With G0W0 from r2SCAN (with r2SCAN's spin-orbit coupling added), we obtain for chalcopyrite CdSiAs₂ a minimum vertical band gap from one-shot GW with spin-orbit coupling of 1.45 eV and a calculated offset of the smallest direct gap above the band gap in G0W0 with SOC of 0.00 eV. With G0W0 from r2SCAN, we obtain for olivine-type Mg₂SiS₄ a minimum vertical band gap from one-shot GW with spin-orbit coupling of 4.94 eV and a calculated offset of the smallest direct gap above the band gap in G0W0 with SOC of 0.00 eV.